First-principles data

Formula & Space group & System & Method & Result \\
\hline
K6SrSi4O12 & C2/m & - & DFT-r2SCAN & area-averaged γ of the equilibrium crystal shape (ECS) 0.41 J/m2; fraction of the Wulff shape covered by the predominant {hkl} family 35 %; particle flatness (Wulff model) 1.06; elongation of the Wulff shape 2.51; particle sphericity from the Wulff construction 0.79; formation energy of a 5 nm nanoparticle -2.598 eV atom⁻¹ \\
Ba2Nb7O10 & I4/mmm & - & DFT-r2SCAN & area-averaged γ of the equilibrium crystal shape (ECS) 0.99 J/m2; fraction of the Wulff shape covered by the predominant {hkl} family 52 %; particle flatness (Wulff model) 2.17; elongation of the Wulff shape 1; formation energy of a 5 nm nanoparticle -2.416 eV atom⁻¹ \\
Zr3O & P321 & - & DFT-r2SCAN & area-averaged γ of the equilibrium crystal shape (ECS) 1.36 J/m2; fraction of the Wulff shape covered by the predominant {hkl} family 47 %; particle flatness (Wulff model) 2.02; elongation of the Wulff shape 1; particle sphericity from the Wulff construction 0.85; formation energy of a 5 nm nanoparticle -1.240 eV atom⁻¹ \\
WIr8Tl & Cmmm & - & DFT-r2SCAN & area-averaged γ of the equilibrium crystal shape (ECS) 1.13 J/m2; fraction of the Wulff shape covered by the predominant {hkl} family 67 %; particle flatness (Wulff model) 4.5; elongation of the Wulff shape 1; particle sphericity from the Wulff construction 0.65; formation energy of a 5 nm nanoparticle 0.164 eV atom⁻¹ \\
Bi2CuO4 & P4/ncc & - & DFT-r2SCAN & area-averaged γ of the equilibrium crystal shape (ECS) 0.60 J/m2; particle flatness (Wulff model) 1.32; elongation of the Wulff shape 1; formation energy of a 5 nm nanoparticle -1.085 eV atom⁻¹ \\
ordered Sr0.5Ca0.5HoSbSe & I4/mmm & face: (0 0 1) & DFT-r2SCAN & area-averaged γ of the equilibrium crystal shape (ECS) 0.48 J/m2; fraction of the Wulff shape covered by the predominant {hkl} family 60 %; particle flatness (Wulff model) 1.33; elongation of the Wulff shape 1; particle sphericity from the Wulff construction 0.80; formation energy of a 5 nm nanoparticle -1.640 eV atom⁻¹ \\
RbNi9CuZn8Te2 & I-4m2 & - & DFT-r2SCAN & area-averaged γ of the equilibrium crystal shape (ECS) 0.62 J/m2; fraction of the Wulff shape covered by the predominant {hkl} family 64 %; particle flatness (Wulff model) 3.58; elongation of the Wulff shape 1; formation energy of a 5 nm nanoparticle -0.171 eV atom⁻¹ \\
Ta5O8 & P4/m & - & r2SCAN+rVV10 & area-averaged γ of the equilibrium crystal shape (ECS) 1.15 J/m2; fraction of the Wulff shape covered by the predominant {hkl} family 64 %; particle flatness (Wulff model) 1; elongation of the Wulff shape 1.51; particle sphericity from the Wulff construction 0.85; formation energy of a 5 nm nanoparticle -2.521 eV atom⁻¹ \\